When Ca2Pt2Zn (Immm) is calculated with HSE06, the Debye temperature from elastic constants is 249.2 K.